Computed values

| Formula | Space group | Theory | Calculated Eg^dir [eV] | Median optical transition energy E_med [eV] | experiment |
|---|---|---|---|---|---|
| 8H-SiC | P6₃mc, No. 186 | evGW0@r²SCAN | 3.909 | 8.671 | SiC (3C, F-43m): smallest direct gap = 6.0 eV (298 K) |